TiS₂, 2D form by r²SCAN => ionization potential 6.11 eV
NbMnIrAl (space group F4̄3m, #216), (110) surface, d_slab = 10.7 Å by HISS => ionization potential 5.05 eV